First-principles data

| crystal | space group | system | functional | average nearest-neighbor outward relaxation at the defect site [Å] | maximum change in position of a host atom [Å] |
|---|---|---|---|---|---|
| trigonal Au3In5Sn | P3m1, trigonal | neutral In-site vacancy (V_In) (site 4 of 5), 36-atom host supercell | r2SCAN | 0.057 | 0.162 |
| Sn2Si4C5Ge | P2 | neutral C vacancy (site 1 of 3), 24-atom cell | HSE06 | 0.008 | 0.276 |
| Zr2Ti3C5 | R-3m | neutral Ti vacancy (site 2 of 2), 40-atom cell | r2SCAN | 0.079 | 0.084 |
| Au2CuSn4 | C2/m | neutral Sn vacancy (5-fold site), 28-atom cell | r2SCAN | 0.045 | 0.093 |
| orthorhombic CaCr2B6 | Immm, orthorhombic | neutral B-site vacancy (V_B) (site 1 of 2), 27-atom host supercell | r2SCAN | 0.094 | 0.199 |
| orthorhombic HfRhSi | Pnma, orthorhombic | neutral Rh-site vacancy (V_Rh), 24-atom host supercell | r2SCAN | -0.079 | 0.116 |
| Sr2CaPbS4 | P2/m | neutral S vacancy (next to 1 Ca, 2 Pb and 3 Sr), 32-atom cell | HSE06 | -0.013 | 0.288 |
| cubic Cs2SrCdCl6 | Fm-3m, cubic | neutral Sr-site vacancy (V_Sr), 40-atom host supercell | r2SCAN | 0.092 | 0.124 |
| cubic NaCaCoH6 | F-43m, cubic | neutral Na-site vacancy (V_Na), 36-atom host supercell | r2SCAN | 0.041 | 0.052 |
| Ba2MgZn3Ga4 | P-4m2 | neutral Ga vacancy (site 1 of 3), 30-atom cell | r2SCAN | 0.069 | 0.277 |
| tetragonal Sr2FeAlO6 | P4/mmm, tetragonal | neutral Sr-site vacancy (V_Sr), 40-atom host supercell | PBEsol | 0.053 | 0.063 |
| orthorhombic IrCuAl2 | Cmme, orthorhombic | neutral antisite Cu on the Al sublattice (Cu_Al) (14-fold site), 32-atom host supercell | r2SCAN | -0.007 | 0.073 |
| tetragonal Ga2AlP3 | P-4m2, tetragonal | neutral Ga-site vacancy (V_Ga) (site 2 of 3), 48-atom host supercell | r2SCAN | 0.029 | 0.092 |
| tetragonal SrMnNiGe2 | I-4m2, tetragonal | neutral Mn-site vacancy (V_Mn), 25-atom host supercell | r2SCAN | -0.345 | 0.369 |
| trigonal ordered HfS0.2Se1.8 | P3m1, trigonal | neutral Se-site vacancy (V_Se) (site 5 of 9), 45-atom host supercell | r2SCAN+D3(BJ) | 0.325 | 0.348 |
| rhombohedral Ga3As2Sb | R3, rhombohedral | neutral Ga-site vacancy (V_Ga) (site 4 of 4), 24-atom host supercell | r2SCAN | -0.159 | 0.422 |
| rhombohedral Sr3Bi2S4Te2 | R-3m, rhombohedral | neutral antisite Bi on the Te sublattice (Bi_Te), 33-atom host supercell | r2SCAN+D3(BJ) | -0.121 | 0.125 |
| tetragonal Pd2AgCu5 | I4/mmm, tetragonal | neutral Pd-site vacancy (V_Pd), 32-atom host supercell | r2SCAN | -0.044 | 0.102 |
| triclinic Ni12P5 | P-1, triclinic | neutral P-site vacancy (V_P) (10-fold site), 34-atom host supercell | PBEsol | -0.022 | 0.432 |
| trigonal Al6N5P | P31m, trigonal | neutral N-site vacancy (V_N) (site 2 of 2), 36-atom host supercell | HSE06 | -0.029 | 0.141 |
| YRhAl5 | P4/mmm | neutral Rh vacancy, 56-atom cell | r2SCAN | -0.058 | 0.072 |
| monoclinic TiRu3O8 | P2/m, monoclinic | neutral antisite Ti on the Ru sublattice (Ti_Ru) (site 2 of 2), 48-atom host supercell | r2SCAN | -0.005 | 0.053 |
| rhombohedral CdSnSeTe | R3m, rhombohedral | neutral Te-site vacancy (V_Te), 28-atom host supercell | rev-vdW-DF2 | 0.691 | 0.713 |
| Si3Ge2Sn | Pmm2 | neutral Sn-on-Ge antisite (next to 4 Si), 24-atom cell | r2SCAN | 0.126 | 0.138 |
| Hf4VC5 | R-3m | neutral Hf vacancy (site 1 of 2), 30-atom cell | r2SCAN | 0.116 | 0.121 |
| IrPd3In4 | P4/mmm | neutral In vacancy (next to 6 In and 8 Pd), 32-atom cell | r2SCAN | -0.015 | 0.110 |
| trigonal ZnV2O4 | P3m1, trigonal | neutral O-site vacancy (v_O) (site 5 of 12), 42-atom host supercell | r2SCAN | -0.064 | 0.082 |
| Ca2Mg2CuP3 | P63/mmc | neutral P-on-Cu antisite, 48-atom cell | r2SCAN | 0.214 | 0.214 |
| orthorhombic Nb3CN2 | Immm, orthorhombic | neutral Nb-site vacancy (V_Nb) (site 1 of 2), 30-atom host supercell | r2SCAN | 0.049 | 0.194 |
| VNi6Si | P4/mmm | neutral V-on-Ni antisite (next to 8 Ni, 2 Si and 2 V), 32-atom cell | r2SCAN | 0.028 | 0.056 |
| Ga8N7P | Cm | neutral N vacancy (site 4 of 5), 32-atom cell | r2SCAN | 0.006 | 0.203 |
| rhombohedral Ti3Mo2Al2C3 | R3m, rhombohedral | neutral C-site vacancy (V_C) (site 3 of 3), 40-atom host supercell | r2SCAN | 0.006 | 0.075 |